| Formula | Symmetry | Theory | Result |
|---|---|---|---|
| PbCdZnF6 | P-31c | r²SCAN | average atomic basin volume of lead from Bader analysis 22.5 Å3; average atomic basin volume of cadmium from Bader analysis 14.7 Å3; average atomic basin volume of zinc from Bader analysis 8.6 Å3; average atomic basin volume of fluorine from Bader analysis 15.6 Å3 |
| rubidium bismuth zinc telluride (RbBiZnTe3) | P2_1/m | r²SCAN+rVV10 | average atomic basin volume of rubidium from Bader analysis 29.4 Å3; average atomic basin volume of bismuth from Bader analysis 26.1 Å3; average atomic basin volume of zinc from Bader analysis 16.4 Å3; average atomic basin volume of tellurium from Bader analysis 46.1 Å3 |
| zirconium silver boride (ZrAgB) | Cmcm | r²SCAN | average atomic basin volume of zirconium from Bader analysis 13.3 Å3; average atomic basin volume of silver from Bader analysis 19.0 Å3; average atomic basin volume of boron from Bader analysis 11.0 Å3 |
| zinc telluride (ZnTe) | R-3m | r²SCAN+rVV10 | average atomic basin volume of zinc from Bader analysis 16.0 Å3; average atomic basin volume of tellurium from Bader analysis 39.9 Å3 |
| Hf3NSi | Cmcm | r²SCAN | average atomic basin volume of hafnium from Bader analysis 14.8 Å3; average atomic basin volume of silicon from Bader analysis 22.7 Å3; average atomic basin volume of nitrogen from Bader analysis 11.9 Å3 |
| V3Ga2Al | Cmmm | r²SCAN | average atomic basin volume of vanadium from Bader analysis 12.5 Å3; average atomic basin volume of gallium from Bader analysis 18.1 Å3; average atomic basin volume of aluminum from Bader analysis 12.9 Å3 |
| rubidium lanthanum protactinium telluride (Rb4La3PaTe8) | R-3m | r²SCAN+rVV10 | average atomic basin volume of rubidium from Bader analysis 30.0 Å3; average atomic basin volume of lanthanum from Bader analysis 24.1 Å3; average atomic basin volume of protactinium from Bader analysis 25.1 Å3; average atomic basin volume of tellurium from Bader analysis 52.5 Å3 |
| Zr-Pd-Al compound ZrPd6Al5 | Cmmm | r²SCAN | average atomic basin volume of zirconium from Bader analysis 12.6 Å3; average atomic basin volume of palladium from Bader analysis 21.6 Å3; average atomic basin volume of aluminum from Bader analysis 7.7 Å3 |
| Nb-Ir-Ga compound Nb6IrGa | Pm-3 | r²SCAN | average atomic basin volume of niobium from Bader analysis 15.9 Å3; average atomic basin volume of iridium from Bader analysis 23.4 Å3; average atomic basin volume of gallium from Bader analysis 17.9 Å3 |
| rubidium protactinium neptunium telluride (Rb3PaNp2Te6) | C2/m | r²SCAN+rVV10 | average atomic basin volume of rubidium from Bader analysis 29.7 Å3; average atomic basin volume of protactinium from Bader analysis 24.7 Å3; average atomic basin volume of neptunium from Bader analysis 24.6 Å3; average atomic basin volume of tellurium from Bader analysis 49.6 Å3 |
| Ti-Nb-Mo compound TiNbMo2 | Fm-3m | r²SCAN | average atomic basin volume of titanium from Bader analysis 10.3 Å3; average atomic basin volume of niobium from Bader analysis 15.5 Å3; average atomic basin volume of molybdenum from Bader analysis 19.5 Å3 |
| Cs2GeNaSb2 | Ibam | r²SCAN+rVV10 | average atomic basin volume of cesium from Bader analysis 42.9 Å3; average atomic basin volume of sodium from Bader analysis 10.7 Å3; average atomic basin volume of germanium from Bader analysis 24.2 Å3; average atomic basin volume of antimony from Bader analysis 51.0 Å3 |
| C22H18O6 | C2 | r²SCAN+rVV10 | average atomic basin volume of carbon from Bader analysis 9.5 Å3; average atomic basin volume of hydrogen from Bader analysis 6.0 Å3; average atomic basin volume of oxygen from Bader analysis 15.8 Å3 |
| Nb-Ru-Al compound Nb12RuAl3 | Pmmm | r²SCAN | average atomic basin volume of niobium from Bader analysis 17.4 Å3; average atomic basin volume of ruthenium from Bader analysis 21.1 Å3; average atomic basin volume of aluminum from Bader analysis 15.6 Å3 |
| sodium indium chloride (Na2InCl5) | Cmcm | r²SCAN+rVV10 | average atomic basin volume of sodium from Bader analysis 9.5 Å3; average atomic basin volume of indium from Bader analysis 13.9 Å3; average atomic basin volume of chlorine from Bader analysis 34.2 Å3 |
| Mg-Ti-Pd compound Mg2TiPd3 | P4/mmm | r²SCAN | average atomic basin volume of magnesium from Bader analysis 5.7 Å3; average atomic basin volume of titanium from Bader analysis 9.8 Å3; average atomic basin volume of palladium from Bader analysis 24.8 Å3 |
| Zr10WSb5 | I422 | r²SCAN | average atomic basin volume of zirconium from Bader analysis 17.6 Å3; average atomic basin volume of tungsten from Bader analysis 26.3 Å3; average atomic basin volume of antimony from Bader analysis 30.1 Å3 |
| CsEuTe3O8 | P-1 | r²SCAN | average atomic basin volume of cesium from Bader analysis 37.0 Å3; average atomic basin volume of europium from Bader analysis 15.6 Å3; average atomic basin volume of tellurium from Bader analysis 17.6 Å3; average atomic basin volume of oxygen from Bader analysis 16.3 Å3 |
| Ti-Mn-Fe compound Ti2MnFe3 | P6_3/mmc | r²SCAN | average atomic basin volume of titanium from Bader analysis 11.1 Å3; average atomic basin volume of manganese from Bader analysis 14.4 Å3; average atomic basin volume of iron from Bader analysis 14.8 Å3 |
| As2O7Sn | P2_1/c | r²SCAN | average atomic basin volume of tin from Bader analysis 9.6 Å3; average atomic basin volume of arsenic from Bader analysis 7.7 Å3; average atomic basin volume of oxygen from Bader analysis 16.1 Å3 |
| CoCs3N6O12 | Fm-3 | r²SCAN+U | average atomic basin volume of cesium from Bader analysis 35.7 Å3; average atomic basin volume of cobalt from Bader analysis 7.9 Å3; average atomic basin volume of nitrogen from Bader analysis 6.9 Å3; average atomic basin volume of oxygen from Bader analysis 16.4 Å3 |
| lithium lead zirconium selenide (Li2Pb3ZrSe6) | C2/m | r²SCAN+rVV10 | average atomic basin volume of lithium from Bader analysis 4.2 Å3; average atomic basin volume of lead from Bader analysis 24.8 Å3; average atomic basin volume of zirconium from Bader analysis 13.9 Å3; average atomic basin volume of selenium from Bader analysis 33.7 Å3 |
| Ca5Ag2Bi | I4/mcm | r²SCAN | average atomic basin volume of calcium from Bader analysis 18.1 Å3; average atomic basin volume of silver from Bader analysis 45.0 Å3; average atomic basin volume of bismuth from Bader analysis 63.2 Å3 |
| Ba5S4Se | Immm | r²SCAN+rVV10 | average atomic basin volume of barium from Bader analysis 27.9 Å3; average atomic basin volume of selenium from Bader analysis 41.7 Å3; average atomic basin volume of sulfur from Bader analysis 38.0 Å3 |